## tetragonal Ge2 Ni9 W1 [P4/mmm]
r2SCAN results
CIELAB lightness L*: 82
redness (a*): 2
color parameter b*: 2
C*: 3

## Ti2(PO4)3 [R-3c]
r2SCAN results
titanium 3d occupation number per atom: 1.9
titanium 3d band centre (filled states only, Fermi level at zero): -3.95 eV
phosphorus 3p occupation number per atom: 1.0
phosphorus 3p band centre (filled states only, Fermi level at zero): -5.11 eV
oxygen 2p occupation number per atom: 4.9
oxygen 2p band centre (filled states only, Fermi level at zero): -2.88 eV

## triclinic B2 Mg3 Mn3 O10 [P1]
r2SCAN+U results
elastic constant C44: 32.3 GPa
elastic constant C55: 94.1 GPa
elastic constant C66: 67.3 GPa
elastic constant C14: 1.0 GPa
elastic constant C15: -1.9 GPa
elastic constant C16: 6.4 GPa

## orthorhombic Si1 Ti2 Zn5 [Pbam]
r2SCAN results
zz component of the Ti electric-field-gradient tensor in its principal axis system: 0.86 ×10²¹ V/m²
asymmetry parameter of the electric field gradient at Ti: 0.21
unsigned quadrupole coupling constant (QCC) of Ti: 5.12 MHz
max. NQR freq. (Ti): 1.09 MHz
zz component of the Si electric-field-gradient tensor in its principal axis system: 6.22 ×10²¹ V/m²
asymmetry parameter of the electric field gradient at Si: 0.13

## La2Rh4CuP3 [P-4m2]
r2SCAN results
interband contribution to ε2 at 3 eV: 13
interband contribution to ε2 at 5 eV: 8.3

## rhombohedral N3 S1 Y4 [R-3m]
r2SCAN results
unscreened plasma frequency: 3.57 eV
RMS Fermi velocity: 6.75 ×10⁵ m/s
ρ0λ product: 27.0 ×10⁻¹⁶ Ω m²
minimum unscreened plasma frequency: 2.08 eV
maximum plasma frequency: 4.12 eV
resistivity–mean free path product along the best axis: 20.9 ×10⁻¹⁶ Ω m²

## hexagonal B2 Ba1 Pt8 Sr1 [P6/mmm]
r2SCAN results
CIELAB lightness L*: 79
redness (a*): -1
color parameter b*: 5
C*: 6

## Bi4Mg(P2O7)4 [P1]
HSE06 results
computed smallest direct gap: 1.24 eV
computed band gap with SOC: 1.20 eV
computed min. direct gap (incl. SOC): 1.26 eV